Relaxed structures from a DFT study of these cases:
- an N vacancy with added H near the interface of Si3N4 on Si(001)
- an N vacancy near the interface of Si3N4 on Si(001)

They can include metastable forms and reference structures, such as a clean host or a free molecule. Learned potentials proposed many of the starting structures, and made any amorphous part.

A periodic cell (H19N71Si163, charge +2), relaxed in r2SCAN:
253
Lattice="11.5491 0 0 0 11.5491 0 0.5542 0.4135 28.1478" pbc="T T T"
N 6.82 3.525 0
N 11.361 5.034 0.042
Si 6.558 8.954 0.077
N 6.543 10.644 0.107
H 0.068 5.997 0.228
N 4.01 3.952 0.421
N 4.15 0.241 0.552
Si 9.698 0.466 0.797
Si 9.904 4.553 0.967
Si 9.71 8.459 0.986
Si 2.454 3.488 1.127
Si 5.608 3.806 1.194
Si 2.545 11.538 1.237
Si 2.806 7.74 1.33
Si 5.636 11.43 1.405
Si 5.2 7.833 1.558
Si 9.961 2.371 2.219
Si 2.118 5.678 2.345
Si 9.764 6.379 2.376
Si 5.877 5.803 2.508
Si 9.625 10.209 2.485
Si 5.981 1.931 2.571
Si 2.166 9.653 2.579
Si 2.265 1.827 2.694
Si 5.716 9.691 2.926
Si 8.028 2.166 3.724
Si 0.181 6.055 3.706
Si 0.201 2.151 3.788
Si 7.869 6.045 3.775
Si 0.1 9.889 3.77
Si 3.964 5.772 3.893
Si 7.823 9.851 3.958
Si 4.142 1.934 4.056
Si 3.844 9.736 4.226
Si 0.19 4.107 5.116
Si 7.935 4.077 5.125
Si 0.174 7.928 5.145
Si 0.173 0.226 5.199
Si 7.898 0.273 5.231
Si 7.858 7.885 5.246
Si 4.054 3.927 5.309
Si 3.961 7.702 5.328
Si 4.014 0.124 5.499
Si 9.838 4.054 6.523
Si 9.819 0.179 6.606
Si 2.073 4.027 6.572
Si 6.03 4.027 6.572
Si 2.032 7.844 6.621
Si 5.944 7.837 6.617
Si 9.819 7.855 6.557
Si 2.023 0.198 6.697
Si 6.023 0.183 6.697
Si 9.83 2.147 7.927
Si 9.832 5.943 7.943
Si 2.056 2.148 7.997
Si 5.996 2.142 7.996
Si 2.073 5.927 7.969
Si 5.988 5.925 7.975
Si 2.088 9.763 7.986
Si 5.998 9.755 7.999
Si 9.827 9.763 7.956
Si 4.026 2.146 9.309
Si 7.934 2.141 9.332
Si 4.029 5.947 9.301
Si 7.914 5.934 9.327
Si 11.732 5.922 9.347
Si 4.04 9.77 9.325
Si 11.706 2.143 9.363
Si 0.187 9.738 9.362
Si 7.924 9.733 9.364
Si 4.045 0.181 10.618
Si 7.946 0.18 10.63
Si 11.743 0.166 10.64
Si 4.026 4.059 10.697
Si 7.919 4.052 10.737
Si 4.044 7.836 10.716
Si 11.743 4.053 10.758
Si 7.913 7.8 10.758
Si 11.753 7.806 10.755
Si 5.996 0.201 11.926
Si 2.125 0.196 11.978
Si 9.853 11.685 12.017
Si 2.14 4.062 12.114
Si 5.949 4.063 12.055
Si 9.838 4.056 12.124
Si 2.143 7.814 12.133
Si 5.956 7.812 12.112
Si 9.839 7.761 12.136
Si 5.966 2.095 13.314
Si 9.906 2.072 13.349
Si 2.093 9.837 13.341
Si 6.017 9.852 13.289
Si 2.179 2.09 13.382
Si 9.813 9.744 13.366
Si 2.175 5.912 13.619
Si 5.938 5.891 13.569
Si 9.856 5.892 13.636
Si 7.928 2.022 14.56
Si 4.076 9.983 14.568
Si 11.828 2.064 14.733
Si 7.89 9.741 14.707
Si 11.72 9.776 14.72
Si 4.099 2.11 14.752
Si 7.857 5.837 14.947
Si 11.828 5.861 15.047
Si 4.074 5.882 15.109
Si 4.135 8.192 15.99
Si 7.904 11.725 15.958
Si 7.998 3.746 16.107
Si 11.66 11.697 16.066
Si 4.043 11.77 16.132
Si 7.76 7.861 16.17
Si 11.794 7.947 16.23
Si 0.388 3.799 16.348
Si 4.14 3.696 16.506
H 9.63 9.797 17.178
Si 9.718 8.303 17.333
Si 2.282 8.68 17.319
Si 9.72 0.703 17.357
Si 9.914 3.214 17.378
Si 2.022 11.667 17.409
Si 6.059 11.698 17.382
Si 5.906 8.545 17.504
Si 6.272 3.217 17.623
H 2.697 6.506 17.826
Si 2.185 3.079 17.919
N 6.093 10.147 18.215
N 2.117 10.135 18.305
N 6.301 1.551 18.449
N 1.719 1.452 18.537
N 2.742 7.29 18.491
N 9.832 4.143 18.941
N 6.69 4.351 18.94
N 5.653 7.449 18.856
H 6.871 10.113 18.888
H 6.426 6.797 18.978
H 11.533 7.524 19.006
N 4.08 5.088 19.36
Si 4.214 6.779 19.452
N 11.103 9.869 19.526
Si 9.93 11.162 19.469
N 1.192 5.476 19.553
Si 1.3 7.166 19.556
Si 9.791 8.693 19.641
Si 8.239 4.104 19.693
Si 1.205 10.042 19.81
Si 2.538 4.366 19.895
Si 11.305 4.53 19.869
Si 0.782 1.37 20.032
Si 6.411 1.677 20.188
Si 5.421 4.316 20.167
N 8.735 10.082 20.167
N 10.687 0.905 20.279
H 10.055 1.696 20.367
N 0.559 3.062 20.503
N 1.712 8.564 20.521
N 7.82 2.61 20.606
N 5.122 2.721 20.699
H 4.032 10.454 20.736
H 6.238 8.787 20.843
N 1.541 11.45 20.831
N 9.26 7.747 21.014
N 8.347 5.05 21.137
N 3.87 7.118 21.118
N 5.872 0.491 21.44
N 10.912 5.122 21.448
N 2.937 4.378 21.647
N 5.649 5.177 21.63
Si 3.019 8.486 21.617
Si 8.363 9.203 21.637
H 6.416 5.827 21.728
N 6.616 9.168 21.713
N 3.884 10.173 21.717
Si 9.528 6.161 21.767
Si 11.24 3.478 22.01
Si 8.302 3.562 21.996
Si 4.872 1.782 22.133
Si 4.09 5.675 22.143
Si 2.561 11.47 22.243
N 3.156 1.542 22.274
N 9.79 2.74 22.343
Si 5.739 10.521 22.284
H 11.533 8.862 22.528
Si 2.471 3.095 22.747
H 11.01 11.601 22.806
N 11.304 8.015 23.036
N 0.807 2.953 23.143
N 2.443 8.251 23.118
N 8.95 9.526 23.258
N 9.273 6.437 23.476
N 8.002 3.784 23.696
N 8.213 0.924 23.827
N 5.418 2.006 23.778
N 4.139 5.962 23.846
N 2.125 10.875 23.841
N 10.891 11.508 23.815
Si 9.113 2.389 23.884
Si 1.144 7.493 23.857
Si 9.826 8.083 23.87
N 1.372 5.834 23.959
N 6.034 10.801 23.97
Si 9.225 11.07 24.189
N 3.072 3.53 24.265
H 0.551 5.341 24.293
H 4.398 7.903 24.31
Si 6.581 0.875 24.428
Si 2.67 9.291 24.449
Si 8.363 5.309 24.495
Si 2.778 5.197 24.701
N 4.314 8.832 24.71
Si 11.98 2.747 24.802
N 7 6.282 24.843
Si 0.786 11.56 24.796
N 10.28 2.507 25.046
Si 4.435 2.795 25.023
Si 5.437 5.655 24.952
N 1.402 8.42 25.331
Si 5.584 9.76 25.313
N 1.282 1.505 25.527
N 10.102 8.403 25.576
N 5.193 4.151 25.722
N 11.945 4.122 25.812
N 8.799 10.834 25.855
N 9.09 4.865 26.008
N 6.568 1.008 26.159
Si 10.314 3.733 26.221
N 11.906 10.706 26.153
N 3.905 1.749 26.283
N 6.973 8.834 26.258
Si 11.66 9.03 26.286
N 2.781 5.332 26.428
Si 6.733 7.067 26.409
Si 8.808 9.222 26.369
N 5.144 6.532 26.504
N 4.727 10.605 26.49
Si 2.291 1.733 26.942
Si 7.995 0.396 27.028
Si 5.021 0.657 26.985
Si 4.412 5.068 27.025
H 4.091 10.038 27.038
Si 1.383 4.585 27.116
H 10.335 3.264 27.604
N 7.757 6.573 27.647
Si 8.553 5.073 27.677
Si 11.993 11.083 27.839
N 9.032 1.343 27.88
N 2.027 3.202 27.911
H 2.99 8.34 28.042
N 11.596 9.249 28.038
N 2.031 11.898 27.99
H 7.726 2.974 28.115
H 8.331 7.305 28.056
N 8.83 8.991 28.072

A periodic cell (H19N71Si163), relaxed in r2SCAN:
253
Lattice="11.5491 0 0 0 11.5491 0 0.5542 0.4135 28.1478" pbc="T T T"
N 6.848 3.52 0.016
Si 6.547 8.941 0.033
N 11.387 5.003 0.071
N 6.542 10.63 0.108
H 0.092 5.969 0.24
N 4.025 3.929 0.459
N 4.149 0.209 0.557
Si 9.707 0.446 0.79
Si 9.916 4.539 0.973
Si 9.71 8.456 0.963
Si 2.469 3.447 1.136
Si 5.632 3.793 1.205
Si 2.542 11.511 1.225
Si 2.814 7.719 1.332
Si 5.638 11.408 1.401
Si 5.209 7.829 1.549
Si 9.966 2.355 2.216
Si 2.125 5.657 2.347
Si 9.77 6.376 2.369
Si 5.886 5.801 2.507
Si 9.634 10.194 2.48
Si 5.989 1.912 2.571
Si 2.167 9.635 2.579
Si 2.267 1.795 2.701
Si 5.721 9.678 2.927
Si 8.035 2.157 3.726
Si 0.186 6.053 3.702
Si 0.203 2.143 3.789
Si 7.876 6.046 3.774
Si 0.103 9.881 3.77
Si 3.971 5.77 3.893
Si 7.83 9.846 3.956
Si 4.148 1.927 4.056
Si 3.848 9.734 4.223
Si 0.193 4.106 5.113
Si 7.939 4.075 5.122
Si 0.177 7.924 5.147
Si 0.175 0.221 5.2
Si 7.903 0.267 5.234
Si 7.863 7.884 5.248
Si 4.059 3.925 5.307
Si 3.964 7.701 5.328
Si 4.018 0.121 5.501
Si 9.842 4.059 6.523
Si 9.823 0.181 6.61
Si 2.075 4.032 6.569
Si 6.034 4.032 6.571
Si 2.034 7.848 6.621
Si 5.948 7.843 6.618
Si 9.823 7.86 6.562
Si 2.026 0.202 6.697
Si 6.027 0.187 6.699
Si 9.834 2.154 7.927
Si 9.835 5.949 7.947
Si 2.058 2.155 7.996
Si 5.999 2.151 7.996
Si 2.074 5.933 7.969
Si 5.991 5.932 7.977
Si 2.086 9.768 7.986
Si 5.998 9.761 8.002
Si 9.829 9.769 7.963
Si 4.027 2.162 9.308
Si 7.937 2.158 9.332
Si 7.917 5.95 9.332
Si 4.029 5.96 9.301
Si 4.036 9.78 9.325
Si 11.709 2.157 9.365
Si 0.186 5.935 9.351
Si 0.19 9.749 9.369
Si 7.922 9.748 9.369
Si 4.039 0.195 10.613
Si 7.943 0.201 10.631
Si 11.746 0.182 10.644
Si 4.024 4.076 10.7
Si 7.92 4.069 10.74
Si 4.04 7.849 10.718
Si 11.747 4.067 10.763
Si 7.915 7.82 10.764
Si 11.757 7.819 10.764
Si 5.986 0.223 11.921
Si 2.127 0.221 11.984
Si 9.852 11.707 12.014
Si 2.141 4.089 12.126
Si 5.948 4.086 12.055
Si 9.84 4.08 12.127
Si 2.145 7.832 12.148
Si 5.953 7.83 12.11
Si 9.842 7.787 12.144
Si 5.931 2.117 13.311
Si 9.897 2.093 13.345
Si 2.106 9.865 13.346
Si 6.017 9.875 13.28
Si 2.174 2.118 13.393
Si 9.833 9.775 13.375
Si 2.173 5.934 13.642
Si 5.925 5.916 13.57
Si 9.861 5.918 13.641
Si 7.9 2.024 14.53
Si 4.089 10.015 14.573
Si 11.815 2.11 14.736
Si 7.895 9.744 14.692
Si 11.742 9.82 14.733
Si 4.08 2.166 14.787
Si 7.851 5.854 14.936
Si 4.08 5.921 15.129
Si 11.817 5.918 15.071
Si 7.896 11.729 15.931
Si 4.163 8.222 15.981
Si 4.055 0.26 16.136
Si 7.926 3.744 16.069
Si 11.697 11.75 16.078
Si 7.793 7.873 16.168
Si 11.86 8.018 16.25
Si 0.331 3.845 16.351
Si 4.097 3.77 16.549
H 9.62 9.826 17.146
Si 9.716 0.697 17.311
Si 9.824 3.166 17.312
Si 9.758 8.339 17.322
Si 2.388 8.686 17.387
Si 6.072 11.701 17.386
Si 2.058 11.762 17.45
Si 5.932 8.539 17.494
Si 6.225 3.208 17.626
Si 2.122 3.301 17.987
N 6.117 10.144 18.19
N 2.146 10.218 18.307
N 6.317 1.546 18.453
N 1.767 1.603 18.549
N 2.796 7.392 18.49
H 11.813 5.201 18.711
H 11.593 7.274 18.778
N 5.668 7.422 18.798
N 9.646 3.964 18.898
N 6.637 4.325 18.933
H 6.419 6.747 18.917
H 6.847 10.114 18.913
N 4.109 5.103 19.406
Si 4.188 6.812 19.409
Si 1.356 7.276 19.433
Si 9.957 11.213 19.449
N 11.129 9.925 19.488
Si 9.809 8.758 19.633
Si 8.143 4.058 19.7
Si 11.098 4.443 19.735
Si 1.247 10.112 19.825
Si 0.829 1.437 20.041
Si 2.552 4.646 20.129
N 10.717 0.974 20.221
Si 6.403 1.671 20.213
Si 5.392 4.287 20.183
N 8.76 10.142 20.162
H 10.085 1.764 20.297
N 0.539 3.143 20.483
N 1.586 8.623 20.52
N 1.729 6.13 20.589
N 7.778 2.621 20.659
N 5.078 2.687 20.669
N 1.568 11.525 20.83
H 3.971 10.161 20.889
N 9.244 7.792 20.986
H 6.142 8.695 20.98
N 8.331 5.064 21.096
N 4.096 7.116 21.181
N 10.862 5.15 21.31
N 5.976 0.55 21.496
Si 2.491 7.568 21.485
H 6.505 5.766 21.638
Si 8.33 9.245 21.609
N 5.774 5.068 21.684
Si 9.505 6.19 21.705
N 6.607 9.22 21.721
N 3.112 4.331 21.784
N 3.976 10.375 21.887
Si 8.285 3.6 22.003
Si 11.258 3.562 21.983
Si 4.878 1.789 22.14
Si 4.264 5.658 22.198
Si 2.647 11.454 22.226
N 9.805 2.816 22.342
Si 5.681 10.565 22.28
N 3.167 1.556 22.354
H 11.564 8.752 22.493
Si 2.515 3.09 22.819
H 11.025 11.54 22.789
N 11.266 7.955 23.043
N 0.818 3.014 23.136
N 2.359 8.009 23.065
N 8.941 9.543 23.242
N 9.231 6.437 23.433
N 8.001 3.791 23.712
N 8.224 0.939 23.834
N 5.434 2.031 23.8
Si 9.784 8.087 23.839
N 2.086 10.801 23.788
N 10.888 11.506 23.798
Si 9.126 2.402 23.862
N 4.194 5.923 23.904
Si 1.06 7.399 23.925
N 6.042 10.817 23.988
N 1.324 5.756 24.07
H 4.441 7.9 24.19
Si 9.222 11.077 24.174
Si 2.653 9.198 24.255
Si 6.586 0.878 24.425
N 3.055 3.51 24.369
H 0.576 5.241 24.528
Si 8.374 5.311 24.488
N 4.29 8.8 24.638
Si 2.802 5.189 24.734
Si 11.992 2.724 24.785
Si 0.798 11.513 24.758
N 7.019 6.27 24.892
N 10.289 2.49 25.037
Si 5.468 5.626 25.013
Si 4.453 2.782 25.057
N 1.391 8.408 25.301
Si 5.536 9.752 25.259
N 1.296 1.466 25.495
N 10.087 8.389 25.555
N 5.215 4.125 25.787
N 11.952 4.055 25.868
N 8.803 10.831 25.85
N 9.119 4.864 26.006
N 11.889 10.696 26.136
N 6.57 0.996 26.171
Si 10.312 3.695 26.224
N 3.918 1.708 26.296
N 6.973 8.824 26.271
Si 11.66 9.02 26.251
Si 6.751 7.059 26.441
Si 8.808 9.218 26.352
N 2.794 5.33 26.474
N 4.734 10.556 26.501
N 5.169 6.512 26.565
Si 2.299 1.698 26.917
Si 5.031 0.612 26.982
H 4.015 10.021 26.97
Si 7.994 11.931 27.021
Si 1.405 4.551 27.14
Si 4.422 5.054 27.065
H 10.278 3.235 27.61
Si 8.58 5.065 27.673
N 7.785 6.566 27.677
Si 11.991 11.06 27.814
N 9.026 1.319 27.895
N 2.052 3.162 27.921
N 11.597 9.232 28.019
N 2.03 11.87 27.981
H 7.739 2.964 28.113
H 8.37 7.298 28.069
H 2.984 8.318 28.05
N 8.831 8.992 28.061

A periodic cell (H19N71Si163, charge +1, net moment 1 μB), relaxed in r2SCAN:
253
Lattice="11.5491 0 0 0 11.5491 0 0.5542 0.4135 28.1478" pbc="T T T"
N 11.361 5.033 0.04
Si 6.559 8.955 0.074
N 6.546 10.645 0.106
H 0.072 5.995 0.226
N 4.011 3.947 0.421
N 4.153 0.245 0.552
Si 9.7 0.466 0.796
Si 9.903 4.556 0.965
Si 9.708 8.461 0.986
Si 2.454 3.486 1.126
Si 5.611 3.807 1.193
Si 2.547 11.54 1.235
Si 2.809 7.744 1.329
Si 5.64 11.433 1.403
Si 5.203 7.837 1.557
Si 9.962 2.375 2.216
Si 2.121 5.682 2.342
Si 9.765 6.382 2.374
Si 5.88 5.806 2.507
Si 9.626 10.211 2.483
Si 5.984 1.935 2.57
Si 2.17 9.657 2.578
Si 2.268 1.829 2.693
Si 5.719 9.695 2.925
Si 8.031 2.173 3.723
Si 0.185 6.062 3.703
Si 0.205 2.159 3.784
Si 7.871 6.051 3.775
Si 0.103 9.896 3.767
Si 3.966 5.778 3.892
Si 7.826 9.859 3.959
Si 4.145 1.941 4.054
Si 3.848 9.743 4.225
Si 0.196 4.115 5.114
Si 7.939 4.084 5.126
Si 0.18 7.935 5.143
Si 0.18 0.236 5.193
Si 7.902 0.281 5.23
Si 7.862 7.892 5.246
Si 4.058 3.934 5.309
Si 3.965 7.709 5.327
Si 4.019 0.132 5.497
Si 9.845 4.064 6.522
Si 9.828 0.192 6.598
Si 2.077 4.036 6.573
Si 6.034 4.036 6.573
Si 5.949 7.846 6.617
Si 2.037 7.853 6.622
Si 9.826 7.865 6.556
Si 2.028 0.209 6.694
Si 6.027 0.194 6.695
Si 9.838 2.156 7.926
Si 9.839 5.953 7.942
Si 9.839 9.781 7.944
Si 2.061 2.157 7.998
Si 6.001 2.151 7.997
Si 2.079 5.937 7.971
Si 5.993 5.934 7.976
Si 2.094 9.775 7.985
Si 6.004 9.767 7.997
Si 4.032 2.157 9.31
Si 7.942 2.152 9.33
Si 7.922 5.947 9.324
Si 4.035 5.96 9.303
Si 4.046 9.784 9.324
Si 7.939 9.754 9.349
Si 11.712 2.154 9.366
Si 0.188 5.934 9.35
Si 0.192 9.752 9.359
Si 4.048 0.194 10.623
Si 7.948 0.192 10.63
Si 11.749 0.177 10.645
Si 4.032 4.07 10.699
Si 7.928 4.062 10.733
Si 7.936 7.827 10.736
Si 4.053 7.853 10.715
Si 11.752 4.064 10.762
Si 0.213 7.824 10.754
Si 5.999 0.22 11.933
Si 2.129 0.208 11.988
Si 5.961 4.084 12.048
Si 9.853 11.689 12.017
Si 2.148 4.081 12.122
Si 9.843 4.064 12.124
Si 2.149 7.831 12.133
Si 5.989 7.847 12.079
Si 9.848 7.766 12.134
Si 5.957 2.12 13.319
Si 9.906 2.077 13.346
Si 6.013 9.869 13.291
Si 2.177 2.106 13.39
Si 9.819 9.747 13.369
Si 2.103 9.849 13.353
Si 5.96 5.942 13.517
Si 2.2 5.939 13.616
Si 9.88 5.895 13.642
Si 7.924 2.029 14.557
Si 4.082 10.002 14.592
Si 11.819 2.067 14.739
Si 7.891 9.747 14.705
Si 11.723 9.767 14.725
Si 4.091 2.119 14.771
Si 7.862 5.848 14.926
Si 4.131 5.935 15.05
Si 0.305 5.862 15.061
Si 4.131 8.193 15.983
Si 7.895 11.732 15.96
Si 8 3.755 16.103
Si 11.657 11.692 16.061
Si 4.009 0.239 16.156
Si 7.768 7.862 16.168
Si 11.836 7.946 16.242
Si 0.428 3.789 16.359
Si 4.108 3.742 16.487
H 9.636 9.796 17.172
Si 9.737 8.301 17.314
Si 9.718 0.711 17.352
Si 9.928 3.22 17.359
Si 2.328 8.608 17.39
Si 1.991 11.643 17.44
Si 6.04 11.688 17.379
Si 5.902 8.533 17.49
Si 6.259 3.193 17.607
Si 2.227 2.983 17.876
N 6.093 10.136 18.207
H 4.107 4.852 18.326
N 2.09 10.12 18.331
N 6.305 1.534 18.459
N 1.637 1.408 18.572
N 2.768 7.395 18.568
N 5.638 7.44 18.849
N 9.818 4.146 18.935
N 6.669 4.338 18.943
H 6.881 10.105 18.868
H 6.4 6.784 18.996
H 11.566 7.532 18.974
N 4.069 5.089 19.346
Si 4.137 6.872 19.41
Si 1.343 7.174 19.513
N 11.076 9.887 19.537
Si 9.907 11.175 19.476
N 1.172 5.476 19.558
Si 9.784 8.699 19.623
Si 8.23 4.101 19.683
Si 1.182 10.029 19.829
Si 2.432 4.292 19.898
Si 11.283 4.551 19.856
Si 0.736 1.351 20.053
Si 6.414 1.661 20.188
Si 5.448 4.292 20.2
N 8.706 10.081 20.157
N 10.638 0.907 20.331
H 10.006 1.696 20.417
N 0.565 3.078 20.502
N 7.816 2.61 20.61
N 1.61 8.561 20.608
N 5.13 2.711 20.72
H 4.008 10.432 20.736
H 6.228 8.774 20.845
N 1.5 11.441 20.871
N 9.258 7.754 21.013
N 8.329 5.054 21.127
N 3.836 7.097 21.116
N 5.868 0.476 21.445
N 10.893 5.13 21.447
N 2.942 4.367 21.63
N 5.626 5.198 21.624
Si 2.971 8.466 21.619
Si 8.353 9.204 21.625
H 6.366 5.885 21.677
N 6.605 9.151 21.718
N 3.868 10.158 21.721
Si 9.513 6.169 21.759
Si 11.239 3.497 22.006
Si 8.298 3.57 21.992
Si 4.867 1.762 22.139
Si 4.063 5.681 22.144
Si 2.546 11.455 22.247
N 3.153 1.529 22.283
N 9.789 2.758 22.345
Si 5.722 10.504 22.281
H 11.54 8.743 22.4
Si 2.473 3.086 22.74
H 11.021 11.569 22.803
N 0.806 2.964 23.141
N 11.307 8.007 23.054
N 2.459 8.227 23.146
N 8.945 9.53 23.251
N 9.254 6.444 23.469
N 7.993 3.787 23.694
N 8.212 0.924 23.823
N 5.418 1.999 23.781
N 4.134 5.952 23.848
N 10.892 11.509 23.813
Si 9.108 2.393 23.878
Si 1.144 7.488 23.869
Si 9.822 8.09 23.859
N 2.127 10.863 23.856
N 1.372 5.827 23.963
N 6.03 10.793 23.97
Si 9.226 11.069 24.181
N 3.072 3.523 24.261
H 0.546 5.329 24.273
H 4.401 7.903 24.317
Si 6.58 0.867 24.424
Si 8.356 5.314 24.488
Si 2.67 9.281 24.463
Si 2.775 5.187 24.702
N 4.314 8.824 24.735
Si 11.977 2.742 24.797
N 6.992 6.281 24.846
Si 0.785 11.552 24.796
N 10.275 2.507 25.043
Si 4.435 2.79 25.02
Si 5.432 5.651 24.952
N 1.4 8.409 25.348
Si 5.584 9.759 25.316
N 1.278 1.501 25.525
N 10.098 8.401 25.571
N 5.192 4.145 25.722
N 11.943 4.115 25.814
N 8.796 10.832 25.849
N 9.089 4.868 26.002
N 6.569 1.006 26.157
Si 10.309 3.733 26.215
N 11.9 10.704 26.155
N 3.903 1.747 26.283
N 6.972 8.833 26.261
Si 11.655 9.027 26.287
N 2.78 5.322 26.429
Si 6.728 7.065 26.409
Si 8.807 9.221 26.364
N 5.141 6.526 26.508
N 4.732 10.605 26.496
Si 2.288 1.729 26.939
Si 5.023 0.659 26.984
Si 4.412 5.061 27.025
H 4.091 10.041 27.04
Si 7.996 11.943 27.024
Si 1.381 4.579 27.116
H 10.321 3.266 27.599
N 7.756 6.573 27.645
Si 8.555 5.074 27.672
Si 11.992 11.081 27.839
N 9.034 1.34 27.876
N 2.025 3.197 27.912
H 2.994 8.344 28.041
N 11.594 9.247 28.04
N 2.033 11.895 27.989
H 7.725 2.975 28.11
N 7.375 3.94 28.143
H 8.33 7.306 28.053
N 8.83 8.991 28.068
